Simulation summary

| Crystal | Space group | Case | Functional | Remark | CBM effective mass [mₑ] | experimental value |
|---|---|---|---|---|---|---|
| AlN2P | - | 2D sheet, +0.8% in-plane biaxial strain | PBE+D4 | - | 0.30 | - |
| AlAs2Ga2P | Cm, monoclinic | biaxially strained by +1% in the (001) plane | DFT (PBEsol) | - | 0.08 | - |
| Mg2SbCl | P3m1 | - | DFT (PBEsol) | - | 0.21 | - |
| Al3As4In3P2 | Cm, monoclinic | biaxially strained by +0.8% in the (010) plane | PBEsol+D3 | - | 0.07 | - |
| ordered HfSn0.5Si0.5O4 | I-4m2, tetragonal | - | DFT (PBEsol) | - | 0.54 | - |
| 4H-silicon carbide | P63mc, hexagonal | biaxially strained by +1% in the (0001) plane | DFT (PBE) | - | 0.35 | unstrained SiC (4H, P63mc): electron mass 0.36 m_e (300 K) |
| germania (GeO2) | C2/c, monoclinic | biaxially strained by +0.5% in the (001) plane | DFT (PBEsol) | - | 0.47 | - |
| Sr2SnTiO6 | P4/mmm | - | SCAN | doubtful | 0.70 | - |
| LaO8V2Y | I-4m2, tetragonal | - | DFT (PBEsol) | - | 1.16 | - |
| ordered Si0.5Ge0.5 | R3m, rhombohedral | biaxially strained by -0.5% in the (11-20) plane | r2SCAN meta-GGA | doubtful | 0.28 | - |
| antifluorite rubidium telluride | Fm-3m, cubic | - | rev-vdW-DF2 | - | 0.28 | - |
| Cu3NbSe2S2 | Cmm2 | +1% biaxial strain in the (001) plane | DFT-LDA | - | 1.06 | - |